Simulation summary

compound & space group & system & functional & strain energy [meV per atom] & stress along the uniaxial loading direction (positive for tension) [GPa] \\
\hline
tetragonal ordered ZnSe$_{0.4}$Te$_{0.6}$ & I$\bar{4}$m2 & +3% uniaxial strain along [001] & PBE & 3.046 & 1.303 \\